First-principles data

bare monoclinic ZrO2(-111), reaction ZnEt2 → ZnEt* + Et* (dissociative adsorption), 1.33 nm² cell | r2SCAN+rVV10 (remark: the saddle may be that of another motion; so low a frequency is only rough) | lower bound on the transition state's imaginary frequency: 78 cm-1
α-cristobalite SiO2(101) with 4.9 single silanols per nm², reaction O-InMe2* + MeNH2 → O-InMe(NHMe)* + CH4 (co-reactant's ligand exchange; following O-H* + InMe3 → O-InMe2* + CH4; the grafted In is bonded to one O and one OH of the surface), 1.63 nm² cell | r2SCAN+rVV10 | lower bound on the transition state's imaginary frequency: 1070 cm-1
hydroxylated monoclinic-phase HfO2(-111) at 2.3 terminal plus 2.3 bridging OH per nm², reaction O-H* + O-Mg(C5H5)* → (O)2Mg* + CpH (later ligand exchange; following O-H* + MgCp2 → O-Mg(C5H5)* + CpH; the grafted Mg is bonded to two O and one OH of the surface), 1.31 nm² supercell | r2SCAN+rVV10 (remark: so low a frequency is only rough) | lower bound on the transition state's imaginary frequency: 103 cm-1
β-Si3N4(0001) with 6.0 NH2 and 6.0 NH per nm², reaction N-H* + N-Ti(OiPr)3* → (N)2Ti(OiPr)2* + iPrOH (later ligand exchange; following N-H* + Ti(OiPr)4 → N-Ti(OiPr)3* + iPrOH; the grafted Ti is bonded to one NH of the surface), 1.50 nm² cell | r2SCAN+rVV10 (remark: so low a frequency is only rough) | lower bound on the transition state's imaginary frequency: 60 cm-1
bare wurtzite ZnO(10-10), reaction AlCl3 → AlCl2* + Cl* (dissociative adsorption), 1.34 nm² supercell | r2SCAN+rVV10 (remark: so low a frequency is only rough) | lower bound on the transition state's imaginary frequency: 62 cm-1
bare Cu2O(111), reaction WF6 → WF5* + F* (dissociative adsorption), 1.24 nm² cell | r2SCAN+rVV10 (remark: other bonds change too; so low a frequency is only rough) | lower bound on the transition state's imaginary frequency: 97 cm-1
silicon (110) passivated with hydrogen except at the sites involved, reaction GeCl3* + H* → GeCl2* + HCl(g) (elimination from an adsorbed fragment; the group's Cl leaves with the other site's H, and its Ge atom bonds to that site) at two bonded surface atoms (Ge-GeCl3 and Ge-H), 1.25 nm² supercell | r2SCAN+rVV10 (remark: the saddle may be that of another motion; so low a frequency is only rough) | lower bound on the transition state's imaginary frequency: 25 cm-1
Ge(100)-(2×1) saturated with coadsorbed OH and H (one of each per dimer, OH in a same-side arrangement along the row), etch step (*Ge)2(*GeH)Ge(OH) + HF(g) + HF(g) → (*Ge)2(*GeH)GeF + HF(g) + H2O(g) (HF replacing OH, with a second HF as the proton's relay), at the Ge (initially O 1.80 Å, Ge 2.44/2.45/2.52 Å) where the 1.80 Å bond breaks, 1.28 nm² cell area | r2SCAN+rVV10 (remark: so low a frequency is only rough) | lower bound on the transition state's imaginary frequency: 73 cm-1